Sr₂ZrO₂Te₂ (I4/mmm, tetragonal) | PBEsol | lowest ω_opt(Γ) (< 0 if imaginary) 62.98 cm⁻¹ | strong optical absorption onset E_onset at 10 μm⁻¹ 1.633 eV | spectral reflectance at 589 nm 31.16 % | refractive index at 589 nm 3.302 | optical constant k at λ = 589 nm 0.823 | refractive index at 193 nm 1.685
AuBe5-type UNi₅, biaxially strained by +2% in the (001) plane | PBEsol | lowest ω_opt(Γ) (< 0 if imaginary) 84.09 cm⁻¹
LiScRhSb (F4̄3m, cubic) | SevenNet-0 (machine-learned potential) | lowest ω_opt(Γ) (< 0 if imaginary) 118.9 cm⁻¹
C22H19NOSe (P1) | rVV10 | lowest ω_opt(Γ) (< 0 if imaginary) 44.13 cm⁻¹
Nb2Ni (P4/nmm) | SevenNet-l3i5 (machine-learned potential) | lowest ω_opt(Γ) (< 0 if imaginary) 77.77 cm⁻¹
CoRh (P3̄m1, trigonal) | PET-OMat-S (machine-learned potential) | lowest ω_opt(Γ) (< 0 if imaginary) 104.5 cm⁻¹
Sr3Li2Zn2Sb4 (P-3m1) | SOGGA | lowest ω_opt(Γ) (< 0 if imaginary) 20.68 cm⁻¹
Ni₂SiGe (Fm3̄m, cubic) | MACE-MPA-0 (machine-learned potential) | lowest ω_opt(Γ) (< 0 if imaginary) 82.33 cm⁻¹
WIr₃Ni₄ (I4/mmm, tetragonal) | MACE-MPA-0 (machine-learned potential) | lowest ω_opt(Γ) (< 0 if imaginary) 84.01 cm⁻¹
K₂PdCu₂Cl₈ (C2/m, monoclinic) | r²SCAN | lowest ω_opt(Γ) (< 0 if imaginary) -83.64 cm⁻¹
PdCu₄Ni₂ (P1̄, triclinic) | PBEsol | lowest ω_opt(Γ) (< 0 if imaginary) 140.5 cm⁻¹
C₂₀H₁₄N₂S₆ (P2₁/c, monoclinic) | HSE06+D3(BJ) | lowest ω_opt(Γ) (< 0 if imaginary) 28.66 cm⁻¹
LiScTaCoCu2Al3 (Pm) | PET-OMat-S (machine-learned potential) | lowest ω_opt(Γ) (< 0 if imaginary) 109.1 cm⁻¹
Al₄V₃C₆ (R3̄m, rhombohedral) | SevenNet-l3i5 (machine-learned potential) | lowest ω_opt(Γ) (< 0 if imaginary) -88.13 cm⁻¹
Ge₃Si (P2₁/m, monoclinic), biaxially strained by +1% in the (001) plane | GFN1-xTB (tight binding) | lowest ω_opt(Γ) (< 0 if imaginary) 48.57 cm⁻¹
tetragonal BaTiO₃, under uniaxial strain of -1.2% in the [110] direction | PBEsol (remark: doubtful) | lowest ω_opt(Γ) (< 0 if imaginary) -30.38 cm⁻¹
Li₆UO₆ (R3̄m, rhombohedral) | r²SCAN | lowest ω_opt(Γ) (< 0 if imaginary) 45.92 cm⁻¹ | mean electronic dielectric constant ε∞ 3.038 | long-wavelength index of refraction (isotropic average) 1.743 | signed birefringence (nε − nω) -0.065
Ta2Pd3Au4 (C2/m) | PBEsol | lowest ω_opt(Γ) (< 0 if imaginary) 69.98 cm⁻¹
LuGaCl6 (C2) | rev-vdW-DF2 | lowest ω_opt(Γ) (< 0 if imaginary) 49.78 cm⁻¹ | strong optical absorption onset E_onset at 10 μm⁻¹ 3.712 eV | spectral reflectance at 589 nm 11.75 % | refractive index at 589 nm 2.043 | optical constant k at λ = 589 nm 0.000 | refractive index at 193 nm 2.368
NbS₂, ultrathin sheet, in-plane uniaxial ε = -1%, ⊥ shortest lattice translation | GFN1-xTB (tight binding) | lowest ω_opt(Γ) (< 0 if imaginary) 126.6 cm⁻¹
HfMn2Sb2 (I4/mmm) | HSEsol | lowest ω_opt(Γ) (< 0 if imaginary) 69.50 cm⁻¹
MoPd3Ni (C2/c) | EAM (force field) | lowest ω_opt(Γ) (< 0 if imaginary) -55.38 cm⁻¹
C₂H₅N₇O₄ (P2₁/c, monoclinic), under 1 GPa | rVV10 | lowest ω_opt(Γ) (< 0 if imaginary) 45.98 cm⁻¹
CuO2 (R-3m) | r²SCAN+D3(BJ) | lowest ω_opt(Γ) (< 0 if imaginary) 259.0 cm⁻¹
MgZn₂O₃ (P3m1, trigonal), under uniaxial strain of +2.4% in the [112̄0] direction | r²SCAN | lowest ω_opt(Γ) (< 0 if imaginary) 57.31 cm⁻¹ | mean electronic dielectric constant ε∞ 3.730 | long-wavelength index of refraction (isotropic average) 1.931
Zr5Au3 (P4/mmm) | MACE-MPA-0 (machine-learned potential) | lowest ω_opt(Γ) (< 0 if imaginary) 47.14 cm⁻¹
BaAg₂InSe₄ (I4̄2m, tetragonal) | HSE06 | lowest ω_opt(Γ) (< 0 if imaginary) 37.36 cm⁻¹
Sc2MnAgC (P4/mmm) | PET-OMat-S (machine-learned potential) (remark: not the ground state) | lowest ω_opt(Γ) (< 0 if imaginary) 95.79 cm⁻¹
SrSiNbVO₈ (P3, trigonal) | PET-OMat-S (machine-learned potential) | lowest ω_opt(Γ) (< 0 if imaginary) -40.18 cm⁻¹
Ta₅Fe (Cmmm, orthorhombic) | MACE-MPA-0 (machine-learned potential) | lowest ω_opt(Γ) (< 0 if imaginary) 82.61 cm⁻¹
PdAu6In (I4/mmm) | PET-OMat-S (machine-learned potential) | lowest ω_opt(Γ) (< 0 if imaginary) 42.48 cm⁻¹
InCdTiCl6 (P312) | PBEsol | lowest ω_opt(Γ) (< 0 if imaginary) 36.07 cm⁻¹